First-principles data

* cubic NiRhIr6 (space group Fm-3m, #225): DFT-r2SCAN net magnetic moment 0.3 μB per atom
* orthorhombic BaNbO2N (space group Pmc2_1, #26): DFT-HSE06 net magnetic moment 0.0 μB per atom
* PbCl2 (space group Fm-3m): r²SCAN+rVV10 net magnetic moment 0.0 μB per atom
* Ir3ZnIn2 (space group P-3m1): DFT-PBEsol net magnetic moment 0.0 μB per atom
* monoclinic AlICl4 (space group C2/c, #15): rev-vdW-DF2 net magnetic moment 0.0 μB per atom
* monoclinic MgZn(CN2)2 (space group C2/m, #12): DFT-HSE06 net magnetic moment 0.0 μB per atom
* orthorhombic AuBTe2 (space group Ibam, #72): r²SCAN+D4 net magnetic moment 0.0 μB per atom
* KTlS2 (space group I-42d): DFT-HSE06 net magnetic moment 0.0 μB per atom
* hexagonal TcRu2 (space group P6_3/mmc, #194): DFT-r2SCAN net magnetic moment 0.0 μB per atom
* monoclinic Tl4CaBr6 (space group C2/m, #12): r²SCAN+rVV10 net magnetic moment 0.0 μB per atom
* rhombohedral Sc2Cd6SnC (space group R-3m, #166): DFT-PBEsol net magnetic moment 0.0 μB per atom
* rhombohedral MgNiTi2O6 (space group R3, #146): r²SCAN+U net magnetic moment 0.0 μB per atom
* Th2Zn17 (space group R-3m): DFT-r2SCAN net magnetic moment 0.0 μB per atom
* ScMgZr2 (space group P4/mmm): DFT-r2SCAN net magnetic moment 0.0 μB per atom
* CsDy2Cu3S5 (space group Cmc21): DFT-r2SCAN (remark: 4f moments left out) net magnetic moment 0.0 μB per atom
* tetragonal LiCu2NbS4 (space group P-42m, #111): r²SCAN+rVV10 net magnetic moment 0.0 μB per atom
* orthorhombic Cs3AlP2 (space group Ibam, #72): r²SCAN+rVV10 net magnetic moment 0.0 μB per atom
* monoclinic NaBi5S8 (space group C2/m, #12): r²SCAN+rVV10 net magnetic moment 0.0 μB per atom
* NdAu2Si2 (space group I4/mmm): DFT-r2SCAN (remark: 4f moments left out) net magnetic moment 0.0 μB per atom
* tetragonal YNi2B2 (space group I4/mmm, #139): DFT-PBE net magnetic moment 0.0 μB per atom
* Na2Sb(AsF6)F6 (space group R-3): DFT-r2SCAN net magnetic moment 0.0 μB per atom
* monoclinic CaRh2O4 (space group P2/m, #10): DFT-r2SCAN net magnetic moment 0.0 μB per atom
* orthorhombic AcScSe2S (space group Cmcm, #63): DFT-r2SCAN net magnetic moment 0.0 μB per atom
* orthorhombic Nb2BN (space group Cmcm, #63): r²SCAN+rVV10 net magnetic moment 0.0 μB per atom